{"compound": "amorphous In-Ga oxide (In:Ga = 2:1)", "system": "O atom (bonded to 3 In and 1 Ga; 2.89 Å from the defect) at interstitial H (charge -1; as H on metal; nearest metals In at 1.8 Å, In at 2.2 Å, In at 2.5 Å, In at 3.0 Å and In at 3.2 Å)", "method": "HSE06 on r2SCAN geometries", "remark": "such values missed their lab check; a learned potential made the glass; usually not the lowest form at this charge; includes a lasting rearrangement of the glass", "quadrupole coupling C_Q of ¹⁷O [MHz]": 4.62}
{"compound": "amorphous hydrogenated silicon-rich nitride (SiN:H) with 13 atomic percent hydrogen (simulation cell Si52N56H16)", "system": "reaction Si-N + H2 → Si-H + H-N of one molecule with one Si-N bond, one typical bond, r = 1.71 Å, θ(Si–N–Si) = 105°/117° to it, nearest neighbors of attacked Si: 4 N, of leaving N: 3 Si", "method": "PBE0-D3(BJ) on r2SCAN+rVV10 geometries", "remark": "barely checked against measurements; the glass is a bond-switching model; other bonds change too; probably about 0.2 eV too low, to judge by coupled cluster on molecules; the attacked bond doesn't fully break", "transition-state energy (relative to the free gas and the empty glass) [eV]": 2.20, "activation barrier (from the molecule's lowest state beside the bond) [eV]": 2.32}
{"compound": "Mg_Ta substitutional defect in amorphous Ta36Si14N50", "system": "mean across local environments, one per site", "method": "RPBE on r2SCAN geometries", "remark": "not checked against measurements; a learned potential made the glass; only 1 site gave a value", "substitution energy (against bulk Mg and bulk Ta) [eV]": -0.09}
{"compound": "hydroxylated monoclinic ZrO2(-111), with 4.5 bridging OH per nm²", "system": "reaction O-H* + HfCl4 → O-HfCl3* + HCl, 1.33 nm² cell, gas at 10 Pa", "method": "transition-state theory on HSE06-D3(BJ)//r2SCAN+rVV10", "remark": "not checked against measurements; with estimated vibrations", "Arrhenius activation energy of desorption of the gaseous product (250 °C) [eV]": 0.55, "log10 of the rate constant of desorption of the gaseous product in s⁻¹ (250 °C)": 9.9}